Simulation summary

1. GaSb in P4/mmm: DFT (PBE) lowest q = 0 optical phonon frequency ν$_{opt}$ (minus sign if imaginary) 26.90 1/cm
2. Fe$_4$NbY in F-43m: PET-OMat-S (machine-learned potential) lowest q = 0 optical phonon frequency ν$_{opt}$ (minus sign if imaginary) 125.2 1/cm
3. AlRu$_8$Ti$_3$ in R3m: SevenNet-0 (machine-learned potential) lowest q = 0 optical phonon frequency ν$_{opt}$ (minus sign if imaginary) -72.99 1/cm
4. Al$_2$Co$_2$Cu in R-3m: EAM (force field) lowest q = 0 optical phonon frequency ν$_{opt}$ (minus sign if imaginary) 71.35 1/cm
5. anatase-type O$_2$Zr in I4$_1$/amd: DFT (PBEsol) lowest q = 0 optical phonon frequency ν$_{opt}$ (minus sign if imaginary) 121.8 1/cm, mean electronic dielectric constant ε$_∞$ 4.476; vs experimental value: O2Zr (phase not stated): electronic permittivity 4.8 (from refractive index squared)
6. IrNi$_3$Ti$_4$ in P4/mmm: MACE-MPA-0 (machine-learned potential) lowest q = 0 optical phonon frequency ν$_{opt}$ (minus sign if imaginary) -78.43 1/cm
7. MgNb$_2$O$_6$ in P4$_2$/mnm: MACE-MPA-0 (machine-learned potential) lowest q = 0 optical phonon frequency ν$_{opt}$ (minus sign if imaginary) -114.4 1/cm
8. HfN$_5$Nb$_2$Ti$_2$ in R-3m: PET-MAD-S 1.6 (machine-learned potential) lowest q = 0 optical phonon frequency ν$_{opt}$ (minus sign if imaginary) 90.58 1/cm
9. α-GeTe in R3m, -0.8% biaxial strain in the (10-10) plane: DFT (PBE) lowest q = 0 optical phonon frequency ν$_{opt}$ (minus sign if imaginary) 103.1 1/cm
10. Al$_2$CuNi in P4/mmm, +3.6% biaxial strain in the (001) plane: MACE-MPA-0 (machine-learned potential) lowest q = 0 optical phonon frequency ν$_{opt}$ (minus sign if imaginary) 130.8 1/cm
11. NiSi2 in Fm-3m, -0.75% biaxial strain in the (001) plane: DFT-LDA lowest q = 0 optical phonon frequency ν$_{opt}$ (minus sign if imaginary) 316.2 1/cm
12. CuAu-ordered GaP$_{0.5}$As$_{0.5}$, -0.5% uniaxial strain along [001]: DFT (PBEsol) lowest q = 0 optical phonon frequency ν$_{opt}$ (minus sign if imaginary) 85.38 1/cm
13. NiAs-type MnSe, +1% biaxial strain in the (0001) plane: PET-OMat-S (machine-learned potential) lowest q = 0 optical phonon frequency ν$_{opt}$ (minus sign if imaginary) 124.7 1/cm
14. BiSbSe$_3$ in R3m: PET-OMAD-S+D3(BJ) (machine-learned potential) lowest q = 0 optical phonon frequency ν$_{opt}$ (minus sign if imaginary) 51.99 1/cm
15. LaSi$_2$ in I4/mmm: DFT (PBEsol) lowest q = 0 optical phonon frequency ν$_{opt}$ (minus sign if imaginary) 183.9 1/cm
16. Ag$_3$GeSnZn$_3$ in Pm: MACE-MPA-0 (machine-learned potential) lowest q = 0 optical phonon frequency ν$_{opt}$ (minus sign if imaginary) 35.03 1/cm
17. Cd$_6$SSe$_2$Te$_3$ in C2: PET-OMAD-S (machine-learned potential) lowest q = 0 optical phonon frequency ν$_{opt}$ (minus sign if imaginary) 28.84 1/cm
18. hexagonal diamond (C): GFN1-xTB (tight binding) lowest q = 0 optical phonon frequency ν$_{opt}$ (minus sign if imaginary) 522.2 1/cm
19. ordered Ta$_{0.5}$Nb$_{0.5}$P in Imm2, +1% biaxial strain in the (010) plane: DFT-LDA lowest q = 0 optical phonon frequency ν$_{opt}$ (minus sign if imaginary) 160.8 1/cm
20. Co2NF in P-4m2: PET-MAD-S 1.6 (machine-learned potential) lowest q = 0 optical phonon frequency ν$_{opt}$ (minus sign if imaginary) 188.1 1/cm
21. Al$_2$As$_6$Ga$_3$In in P31m, +0.8% biaxial strain in the (0001) plane: MACE-MPA-0 (machine-learned potential) lowest q = 0 optical phonon frequency ν$_{opt}$ (minus sign if imaginary) 58.24 1/cm
22. Al4TeSeS2 in P3m1, at 3 GPa: r2SCAN+D3(BJ) lowest q = 0 optical phonon frequency ν$_{opt}$ (minus sign if imaginary) 34.80 1/cm
23. BaO$_4$RhSr in I4mm: MACE-MPA-0 (machine-learned potential) lowest q = 0 optical phonon frequency ν$_{opt}$ (minus sign if imaginary) 61.35 1/cm
24. B$_4$N$_3$P in Imm2: PBE+D3(BJ) lowest q = 0 optical phonon frequency ν$_{opt}$ (minus sign if imaginary) -197.7 1/cm
25. ordered AlAs$_{0.5}$Sb$_{0.5}$ in P3m1, +1% biaxial strain in the (0001) plane: DFT (PBEsol) lowest q = 0 optical phonon frequency ν$_{opt}$ (minus sign if imaginary) 51.95 1/cm
26. rock-salt AsLa in Fm-3m, -3.6% biaxial strain in the (001) plane: CHGNet 0.3.0 (machine-learned potential) lowest q = 0 optical phonon frequency ν$_{opt}$ (minus sign if imaginary) 61.17 1/cm
27. AgBr$_2$Cu in P-4m2, on the lattice of AgCuCl2: PET-MAD-S 1.6+D3(BJ) (machine-learned potential) lowest q = 0 optical phonon frequency ν$_{opt}$ (minus sign if imaginary) 32.05 1/cm
28. KScTi2O6 in Amm2: SevenNet-l3i5 (machine-learned potential) lowest q = 0 optical phonon frequency ν$_{opt}$ (minus sign if imaginary) -90.01 1/cm
29. AlB2-type B$_2$Y in P6/mmm: DFT-LDA lowest q = 0 optical phonon frequency ν$_{opt}$ (minus sign if imaginary) 360.9 1/cm
30. AlNbOs$_2$ in Fm-3m: MACE-MPA-0 (machine-learned potential) lowest q = 0 optical phonon frequency ν$_{opt}$ (minus sign if imaginary) 186.3 1/cm
31. Al$_3$CeNiPd in P6$_3$/mmc: PET-OMat-S (machine-learned potential) lowest q = 0 optical phonon frequency ν$_{opt}$ (minus sign if imaginary) 76.18 1/cm
32. CuPt-ordered In$_{0.5}$Ga$_{0.5}$Sb in R3m: PBE+D3 lowest q = 0 optical phonon frequency ν$_{opt}$ (minus sign if imaginary) 37.18 1/cm